Calculated properties

According to DFT-r2SCAN, an O atom (bonded to 2 In, 1 Ga and 1 Zn; to 1 In, 1 Ga and 1 Zn without the defect; 3.30 Å from the defect) at interstitial H (charge -1; as a hydroxyl; nearest metals Ga at 2.2 Å, Zn at 2.4 Å, Ga at 2.4 Å, In at 2.9 Å and Ga at 3.0 Å) in InGaZnO4 in the amorphous state (remark: not checked against measurements; a learned potential made the glass; metals trap two of the electrons, and in HSE06 such forms are almost never as stable as charge +1; includes a lasting rearrangement of the glass; without the cell's charged background, about 0.2 eV higher per unit of positive charge; with the core hole its sign may differ) has an initial-state chemical shift of the O 1s binding energy from its mean in the defect-free film of -0.53 eV and a defect-induced initial-state shift in the O 1s binding energy of the same atom of 0.05 eV.